{"compound": "InGaZnO4 in the amorphous phase", "system": "O atom (bonded to 3 In and 1 Zn; 3.53 Å from the defect) at an O vacancy (charge 0; the missing O was bonded to 1 In and 2 Ga; nearest metals Ga at 1.6 Å, Ga at 1.8 Å, In at 2.3 Å, Zn at 2.9 Å and Zn at 3.0 Å)", "method": "HSE06 on r2SCAN geometries", "remark": "such values missed their lab check; a learned potential made the glass", "electric quadrupole coupling constant C_Q of the O-17 nucleus [MHz]": -2.56}
{"compound": "gallium(III) arsenide (GaAs)", "space_group": "F-43m, no. 216", "system": "substitutional C on the Ga site at the Ga-core 90° Shockley partial, Burgers vector 1/6⟨112⟩, line along ⟨110⟩, glide plane (111), core structure: glide set, with the double-period reconstruction, one defect per 16.0 Å of line", "method": "HSE06 on r2SCAN geometries", "remark": "the same calculation in r2SCAN missed its lab check in Si; includes the potential of a charged line, which depends on the cell", "segregation energy to the dislocation for charge state +1, sign chosen so that positive means attraction [eV]": 1.26}
{"compound": "single Rh adatom at a B-type step on Rh(111) with Sb in every other edge site", "method": "transition-state theory on PBEsol", "remark": "the same calculation in r2SCAN+rVV10 missed its lab check on barriers; the adatom is metastable, as it's lower once it enters or rearranges the surface; the added element's arrangement is assumed", "terrace diffusion hop rate per path at 25 °C [s⁻¹]": 5.3e+08, "terrace diffusion hop rate per path at 100 °C [s⁻¹]": 2.8e+09, "terrace diffusion hop rate per path at 250 °C [s⁻¹]": 1.9e+10, "terrace diffusion hop rate per path at 400 °C [s⁻¹]": 5.3e+10}
{"compound": "HfO2/SiO2 on strained Si0.75Ge0.25(001) with the in-plane lattice constant of Si", "system": "O atom (bonded to 2 Si at 1.61 to 1.64 Å with an angle of 139°; 3.5 Å from the defect's centre; 0.8 Å into the amorphous SiO2 from the Si0.75Ge0.25/SiO2 interface at the channel's lower face) at a Si dangling bond (backed by two Ge and one Si) (charge 0; spin moment 1 μB; 0.6 Å into the Si0.75Ge0.25 from the Si0.75Ge0.25/SiO2 interface at the channel's lower face) in a stack", "method": "HSE06 ΔSCF", "remark": "atoms' shifts narrowly missed their lab check; one small model of the interface; the alloy is an ordered stand-in; the mean of any spin-split line", "O 1s chemical shift relative to the same atom in the absence of the defect [eV]": -0.06}
{"compound": "zinc-blende cadmium(II) sulfide", "space_group": "F-43m, no. 216", "system": "Mo_{Cd}", "method": "r2SCAN", "remark": "the spin is unsure", "unpaired electron number in the q = +2 state": 2, "unpaired electron number in the q = +1 state": 3, "Mo site-projected magnetic moment inside the PAW augmentation sphere, defect charge +2 [μ_B]": 1.57, "Mo site-projected magnetic moment inside the PAW augmentation sphere, defect charge +1 [μ_B]": 2.30}
{"compound": "rhenium (Re)", "space_group": "P63/mmc, no. 194", "system": "Ni_{Re}", "method": "optB86b-vdW on r2SCAN geometries", "remark": "not checked against measurements", "dissolution energy of Ni, referenced to bulk Ni [eV]": 0.04}
{"compound": "SnO2 (P42/mnm) with W on 2.08% of the Sn sites (5.7×10²⁰ cm⁻³)", "system": "periodic array of neutral dopants, at the undoped r2SCAN lattice, no spin-orbit coupling", "method": "TASK on r2SCAN geometries", "remark": "not checked against measurements; dopant states pin the Fermi level, so the carrier count is an estimate", "calculated center of gravity of the majority-spin in-gap impurity band relative to the valence-band maximum [eV]": 1.77, "calculated lower edge of the majority-spin in-gap impurity band relative to the VBM [eV]": 1.76, "calculated energy from the top of the valence band to the top of the majority-spin impurity band within the bandgap [eV]": 1.77, "in-gap impurity band filling (majority spin) [%]": 100, "degree of localisation on W of the majority-spin impurity band in the gap [%]": 71, "in-gap IB weight on the NN atoms of W (majority spin, ↑) [%]": 9}
{"compound": "dissociation of adsorbed CNH into adsorbed CN and H on the Co/Si-terminated CoSi(100) surface", "method": "RPBE//rev-vdW-DF2", "remark": "not checked against measurements", "surface reaction energy ΔE, each adsorbate in its own cell [eV]": 0.50}
{"compound": "a-Al2O3 (7.2 OH/nm²)", "system": "reaction [C11H19O2]* + MoO2Cl2 → Cl* + [C11H19O2]MoO2Cl* at a full inhibitor layer of 2,2,6,6-tetramethyl-3,5-heptanedione (enol) (bound by Hthd + OH* → C11H19O2* + H2O; 1.8 per nm²), less one molecule per cell,, at a gas pressure of 10 Pa, in a 1.11 nm² simulation cell", "method": "transition-state theory on optB88-vdW//r2SCAN+rVV10", "remark": "not checked against measurements; in the adsorbed product the ligand only bridges to the surface; one patch of a glass that a learned potential made; the product can fall back, so it assumes a further step that takes 1 s; the slab has a lower form; with estimated vibrations", "log10(r_net / s⁻¹) per site at 250 °C, competing reactions neglected": -6.2, "log10(r_net / s⁻¹) per site at 400 °C, competing reactions neglected": -5.6, "log10(r_net / s⁻¹) per site at 550 °C, competing reactions neglected": -7.0}
{"compound": "appearance of Br⁺ from gaseous SiClBrI2 under electron impact (co-products: SiClI2 + 2 e⁻)", "method": "r2SCAN-D4//ωB97X-D3(BJ)", "remark": "not checked against measurements", "0 K thermochemical limit for the reaction [eV]": 15.38}
{"compound": "low-density amorphous SiO2 network", "system": "one H2 molecule, most stable site in a single supercell, center 3.11 Å from the nearest unperturbed host atom, shortest guest–host distance d(H–O) = 2.87 Å, static", "method": "r2SCAN+rVV10", "remark": "the glass is a bond-switching model", "highest harmonic eigenfrequency of the guest with the glass immobilised [1/cm]": 4370, "guest harm. vib. freq. (2nd highest, glass fixed) [1/cm]": 250, "harmonic wavenumber ν̃ of the 3rd highest guest mode in a rigid glass matrix [1/cm]": 190, "4th highest harmonic vibrational wavenumber of the guest in the rigid glass [1/cm]": 170}
{"compound": "gas-phase dissociative ionization e⁻ + OsMe2 → OsMe + CH3⁺ + 2 e⁻", "method": "B2GP-PLYP-D3(BJ)//ωB97X-D3(BJ)", "remark": "not checked against measurements", "0 K thermochemical limit for the reaction [eV]": 12.48}
{"compound": "atomic Cl adsorbed on Mo(110), with half a layer of O in threefold hollows (2×1)", "system": "surface concentration 0.89E14 cm-2", "method": "vdW-DF2", "remark": "not checked against measurements", "adsorbate binding energy Eb (more negative = stronger binding) [eV]": -3.25, "Ead referenced to 0.5 Cl2 [eV]": -2.11}
{"compound": "I* on Si-terminated CoSi2(111) (* = surface-bound atom)", "method": "r2SCAN+rVV10//rev-vdW-DF2", "remark": "the same calculation in rev-vdW-DF2 missed its lab check on binding energies", "harmonic Gibbs free energy of adsorption at 10 Pa and 200 °C [eV]": -1.66, "harmonic Gibbs free energy of adsorption at 10 Pa and 300 °C [eV]": -1.45, "harmonic Gibbs free energy of adsorption at 10 Pa and 400 °C [eV]": -1.25}
{"compound": "amorphous InGaZnO_x (In/Ga/Zn molar ratio 10/1/1)", "system": "O atom (bonded to 2 In and 1 Ga at 1.80 to 2.16 Å), non-defective cell, melt-quench realization 4", "method": "HSE06 on r2SCAN geometries", "remark": "such values missed their lab check; a learned potential made the glass", "electric quadrupole coupling constant C_Q of the O-17 nucleus [MHz]": 5.05}
{"compound": "gas-phase dissociative ionization e⁻ + BHMe → BH + CH3⁺ + 2 e⁻", "method": "PBE0-D3(BJ)//ωB97X-D3(BJ)", "remark": "not checked against measurements", "0 K thermochemical limit for the reaction [eV]": 13.88}